Computed values

[r²SCAN on r²SCAN+rVV10 geometries] α-cristobalite SiO2(101) with 2.4 OSiMe3 and 2.4 OH per nm², O atom (in C5H10O2; bonded to C, and to Si of the surface) of reacted tBuCOOH (turned into C6H13O2 (with CH3 from the slab, on Si)), coverage 0.61 per nm² (remark: one of several forms of this termination; other products may be lower): ground-state QTAIM charge of O = -1.41 e, net Bader charge of the core-ionized oxygen atom, core-hole charge included = -0.80 e, adsorbate's uptake of Bader electrons in response to core ionisation (overstates the charge transfer) = 0.33